With rev-vdW-DF2, we obtain for SiH$_{4}$* on Mo(110) at an acac precoverage of 2.3 nm⁻² (1.75 nm² cell, acac: acetylacetonate) (remark: this method missed its lab check on clean surfaces; an adsorbed state may be short-lived; it may split as it lands; the layer has a lower arrangement that the search missed; the clean surface's cell may differ in width) a ΔΔE_ads vs. clean surface (positive = weaker binding) of 0.19 eV.
Calculations on an In atom (bonded to 5 O at 2.09 to 2.36 Å and 1 H at 2.12 Å; bonded to the added H; 0.4 Å into the amorphous InGaZnO4 from the interface) at an O vacancy with added H (charge +1; 1.0 Å into the amorphous InGaZnO4 from the interface) in a stack of amorphous SiO$_{2}$ on an amorphous InGaZnO$_{4}$ substrate (structural model 2) with HSE06 ΔSCF (remark: atoms' shifts narrowly missed their lab check; one small model of the interface; includes a wider rearrangement of the stack) yield an In 3d core-level shift relative to the same atom in the defect-free structure of 0.84 eV.
With LAK on r2SCAN geometries, we obtain for an O atom (bonded to 2 In, 1 Ga and 1 Zn; 3.08 Å from the defect) at interstitial H (charge -1; as a hydroxyl; nearest metals In at 2.3 Å, Zn at 2.3 Å, Zn at 2.6 Å, In at 2.7 Å and In at 2.8 Å) in amorphous mixed oxide of indium, gallium and zinc in the atomic proportions 3:1:1 (remark: such values missed their lab check; a learned potential made the glass; it may ionize in a larger cell; metals trap two of the electrons, and in HSE06 such forms are almost never as stable as charge +1) a ¹⁷O QCC (C_Q) of -2.30 MHz.
With HISS, we obtain for O-site C with added H close to the a-HfO$_{2}$/a-In$_{3}$GaZn$_{2}$O$_{8}$ interface (0.5 Å into the amorphous In3GaZn2O8 from interface 1) (remark: one site in one model; a metastable level in HSE06; the glass itself may hold the carrier; the same calculation in HSE06 missed its lab check) an ε(+2/+1) − E$_{VBM}$, a-In$_{3}$GaZn$_{2}$O$_{8}$ of 2.59 eV, an ε(+1/0) − E$_{VBM}$, a-In$_{3}$GaZn$_{2}$O$_{8}$ of 2.89 eV and an ε(0/-1) − E$_{VBM}$, a-In$_{3}$GaZn$_{2}$O$_{8}$ of 2.61 eV.